Simulation summary

* SrHg<sub>4</sub>Ge<sub>3</sub> in No. 123: hybrid DFT (HSE06) bulk modulus 49 GPa
* Co<sub>4</sub>PtCu in No. 25: SevenNet-0 (machine-learned potential) bulk modulus 195 GPa
* CoRhAs2 in Pmn21: DFT (r2SCAN) bulk modulus 166 GPa
* Cd<sub>5</sub>MgSTe<sub>5</sub> in No. 25: PET-OMat-S (machine-learned potential) bulk modulus 37 GPa
* MgSnBr<sub>6</sub> in No. 149: DFT (r2SCAN) bulk modulus 31 GPa
* CsHg in Pm-3m: hybrid DFT (HSE06) bulk modulus 5 GPa
* AgSc2AsSe2 in I-4m2, on the lattice of AgIn2AsSe2: DFT (r2SCAN) bulk modulus 51 GPa
* ordered YTe<sub>0.5</sub>S<sub>0.5</sub> in No. 160: DFT (PBEsol) bulk modulus 83 GPa
* Pd2Pb3 in P63/mmc: DFT (PBEsol) bulk modulus 83 GPa
* EuCd in No. 62: DFT (PBEsol) bulk modulus 29 GPa
* Sc<sub>2</sub>ZrIn in No. 123: DFT (PBEsol) bulk modulus 77 GPa
* Au<sub>8</sub>Pb<sub>2</sub>Sb in No. 12: PET-MAD-S 1.6 (machine-learned potential) bulk modulus 90 GPa